First-principles data

[r2SCAN] monoclinic HfO2 in P21/c, interstitial Ta, charge +3 (remark: the ground state's spin is unsure): Hf Bader charge (one atom, 3.0 Å from the defect center) = 2.60 e, Hf Bader charge (one atom, 3.1 Å from the defect center) = 2.62 e, Hf Bader charge (one atom, 3.3 Å from the defect center) = 2.66 e, average Bader charge of 2 O atoms 3.3 Å from the defect center = -1.35 e, O Bader charge (one atom, 4.7 Å from the defect center) = -1.30 e